{"compound": "amorphous Si36Al31Ti17Na16 oxide", "method": "r2SCAN with HSE06's shift", "remark": "a learned potential made the glass", "calculated Tauc band gap [eV]": 4.735, "refractive index (633 nm)": 1.638}
{"compound": "glassy Hf₀.₃₉Al₀.₃₄Si₀.₂₇O₁.₈₃", "method": "r2SCAN with HSE06's shift", "remark": "a learned potential made the glass", "calculated Tauc band gap [eV]": 5.896, "refractive index (633 nm)": 1.794}
{"compound": "glassy Hf₀.₈₆La₀.₁₄O₁.₉₃", "method": "r2SCAN with HSE06's shift", "remark": "a learned potential made the glass", "calculated Tauc band gap [eV]": 5.585, "refractive index (633 nm)": 2.074}
{"compound": "glassy Si₀.₅Al₀.₂₅Ba₀.₂₅O₁.₆₃", "method": "r2SCAN with HSE06's shift", "remark": "a learned potential made the glass", "calculated Tauc band gap [eV]": 6.068, "refractive index (633 nm)": 1.601}
{"compound": "glassy Hf₀.₆₉Zr₀.₂Al₀.₁₁O₁.₉₅", "method": "r2SCAN with HSE06's shift", "remark": "a learned potential made the glass", "calculated Tauc band gap [eV]": 5.427, "refractive index (633 nm)": 2.070}
{"compound": "amorphous La54Al46 oxynitride with 28% N", "method": "r2SCAN with HSE06's shift", "remark": "a learned potential made the glass", "calculated Tauc band gap [eV]": 3.662, "refractive index (633 nm)": 2.101}
{"compound": "amorphous Hf73Zr18Si9 oxide", "method": "r2SCAN with HSE06's shift", "remark": "a learned potential made the glass", "calculated Tauc band gap [eV]": 5.497, "refractive index (633 nm)": 2.040}
{"compound": "glassy Se₀.₄Sb₀.₂₅As₀.₂₃Ge₀.₁₂", "method": "r2SCAN with HSE06's shift", "remark": "a learned potential made the glass; this method failed a lab check: Tauc gap, between like materials", "calculated Tauc band gap [eV]": 1.096}
{"compound": "amorphous Ta88Si12 oxide", "method": "r2SCAN with HSE06's shift", "remark": "a learned potential made the glass", "calculated Tauc band gap [eV]": 4.742, "refractive index (633 nm)": 2.039}
{"compound": "glassy Al₀.₅₉Ti₀.₃₂Hf₀.₀₉O₁.₇₁", "method": "r2SCAN with HSE06's shift", "remark": "a learned potential made the glass", "calculated Tauc band gap [eV]": 4.321, "refractive index (633 nm)": 1.945}
{"compound": "glassy Zr₀.₇₆Ta₀.₂₄O₂.₁₂", "method": "r2SCAN with HSE06's shift", "remark": "a learned potential made the glass", "calculated Tauc band gap [eV]": 4.950, "refractive index (633 nm)": 2.179}
{"compound": "glassy S₀.₆₅Ge₀.₂₁Te₀.₁₄", "method": "r2SCAN with HSE06's shift", "remark": "a learned potential made the glass; this method failed a lab check: Tauc gap, between like materials", "calculated Tauc band gap [eV]": 1.550}
{"compound": "glassy Al₀.₇₆Ta₀.₂₄O₁.₇₄", "method": "r2SCAN with HSE06's shift", "remark": "a learned potential made the glass", "calculated Tauc band gap [eV]": 5.127, "refractive index (633 nm)": 1.822}
{"compound": "amorphous Ge36Sb26Se38", "method": "r2SCAN with HSE06's shift", "remark": "a learned potential made the glass; this method failed a lab check: Tauc gap, between like materials", "calculated Tauc band gap [eV]": 0.535}
{"compound": "glassy Si₀.₅₁B₀.₂₇Ba₀.₂₂O₁.₆₅", "method": "r2SCAN with HSE06's shift", "remark": "a learned potential made the glass", "calculated Tauc band gap [eV]": 6.721, "refractive index (633 nm)": 1.566}
{"compound": "glassy Hf₀.₅₁Ta₀.₄₉O₂.₂₄", "method": "r2SCAN with HSE06's shift", "remark": "a learned potential made the glass", "calculated Tauc band gap [eV]": 4.729, "refractive index (633 nm)": 2.135}
{"compound": "glassy Si₀.₇₉Al₀.₁₅P₀.₀₆O₁.₉₆", "method": "r2SCAN with HSE06's shift", "remark": "a learned potential made the glass", "calculated Tauc band gap [eV]": 7.315, "refractive index (633 nm)": 1.477}
{"compound": "glassy silicon boron oxynitride (B/(Si+B) = 0.14, N/(N+O) = 0.79)", "method": "r2SCAN with HSE06's shift", "remark": "a learned potential made the glass", "calculated Tauc band gap [eV]": 4.565, "refractive index (633 nm)": 1.940}
{"compound": "amorphous Nb74Zr21La5 oxide", "method": "r2SCAN with HSE06's shift", "remark": "a learned potential made the glass", "calculated Tauc band gap [eV]": 4.309, "refractive index (633 nm)": 2.142}
{"compound": "glassy Al₀.₇₉Sr₀.₂₁O₁.₄", "method": "r2SCAN with HSE06's shift", "remark": "a learned potential made the glass", "calculated Tauc band gap [eV]": 5.250, "refractive index (633 nm)": 1.666}
{"compound": "glassy Se₀.₄Te₀.₃₉Ge₀.₂₁", "method": "r2SCAN with HSE06's shift", "remark": "a learned potential made the glass; this method failed a lab check: Tauc gap, between like materials", "calculated Tauc band gap [eV]": 0.981}
{"compound": "glassy Ba₀.₃Si₀.₃Zr₀.₂₂La₀.₁₈O₁.₆₁", "method": "r2SCAN with HSE06's shift", "remark": "a learned potential made the glass", "calculated Tauc band gap [eV]": 5.607, "refractive index (633 nm)": 1.848}
{"compound": "glassy Ti₀.₄₅Hf₀.₃₄Nb₀.₂₁O₂.₁", "method": "r2SCAN with HSE06's shift", "remark": "a learned potential made the glass", "calculated Tauc band gap [eV]": 4.215, "refractive index (633 nm)": 2.264}
{"compound": "glassy Hf₀.₅Al₀.₃Ta₀.₂O₁.₉₅", "method": "r2SCAN with HSE06's shift", "remark": "a learned potential made the glass", "calculated Tauc band gap [eV]": 5.072, "refractive index (633 nm)": 1.992}
{"compound": "glassy Se₀.₅₇S₀.₂₇Ge₀.₁₆", "method": "r2SCAN with HSE06's shift", "remark": "a learned potential made the glass; this method failed a lab check: Tauc gap, between like materials", "calculated Tauc band gap [eV]": 1.843}
{"compound": "glassy Al₀.₃₈La₀.₃₂Hf₀.₃O₁.₆₅", "method": "r2SCAN with HSE06's shift", "remark": "a learned potential made the glass", "calculated Tauc band gap [eV]": 5.662, "refractive index (633 nm)": 1.928}
{"compound": "glassy Te₀.₃₂Sb₀.₂₈Se₀.₂₁Ge₀.₁₉", "method": "r2SCAN with HSE06's shift", "remark": "a learned potential made the glass; this method failed a lab check: Tauc gap, between like materials", "calculated Tauc band gap [eV]": 0.592}
{"compound": "glassy Hf₀.₇₄Al₀.₂₆O₁.₈₇", "method": "r2SCAN with HSE06's shift", "remark": "a learned potential made the glass", "calculated Tauc band gap [eV]": 5.498, "refractive index (633 nm)": 2.014}
{"compound": "glassy Te₀.₅Si₀.₂₆Ag₀.₂₄", "method": "r2SCAN with HSE06's shift", "remark": "a learned potential made the glass; this method failed a lab check: Tauc gap, between like materials", "calculated Tauc band gap [eV]": 0.536}
{"compound": "glassy Se₀.₈₃Sb₀.₁Ge₀.₀₇", "method": "r2SCAN with HSE06's shift", "remark": "a learned potential made the glass; this method failed a lab check: Tauc gap, between like materials", "calculated Tauc band gap [eV]": 1.390}
{"compound": "glassy Hf₀.₇₉Ta₀.₁₆La₀.₀₅O₂.₀₆", "method": "r2SCAN with HSE06's shift", "remark": "a learned potential made the glass", "calculated Tauc band gap [eV]": 5.187, "refractive index (633 nm)": 2.112}
{"compound": "glassy Hf₀.₆₁Al₀.₃₉O₁.₈", "method": "r2SCAN with HSE06's shift", "remark": "a learned potential made the glass", "calculated Tauc band gap [eV]": 5.651, "refractive index (633 nm)": 1.964}